First-principles data

CdSnO2 [P4mm]
functional: DFT (LDA)
enthalpy of formation: -1.2 eV atom⁻¹